First-principles data

BaMg2Sb2 in I4/mmm, T = 300 K; r2SCAN+rVV10; median speed (heat carriers along the best direction): 1.4 km/s; median lifetime (heat carriers along the best direction): 4.0 ps
CaGaAlSe4 in P4/nbm, T = 300 K; r2SCAN+rVV10; median speed (heat carriers along the best direction): 1.8 km/s; median lifetime (heat carriers along the best direction): 9.5 ps
MnPdTeO6 in P-31c, T = 600 K; r2SCAN+U; median speed (heat carriers along the best direction): 2.6 km/s; median lifetime (heat carriers along the best direction): 5.9 ps
CrPSe2S2 in C2/m, at 300 K; r2SCAN+rVV10; median speed (heat carriers along the best direction): 2.6 km/s; median lifetime (heat carriers along the best direction): 33 ps